{"formula": "orthorhombic Nb₂Pd₃", "sg": "Immm, No. 71", "case": "uniaxial strain ε = -3% along [010]", "xc": "MACE-MPA-0 (machine-learned potential)", "strain energy [meV/atom]": 6.437, "uniaxial stress σ (positive in tension) [GPa]": -4.067}